ωB97M-V//ωB97X-D3(BJ) gives the gas-phase dissociation BMe(NMe2)⁺ → BMe + NMe2⁺ (remark: not checked against measurements; a ground state's spin is unsure; the ion is taken intact, though it has a lower isomer) a dissociation energy at 0 K of 7.31 eV. ωB97M-V//ωB97X-D3(BJ) gives loss of Cl⁺ from gas-phase BClBr⁺ leaving neutral BBr (remark: not checked against measurements) a dissociation energy at 0 K of 9.37 eV.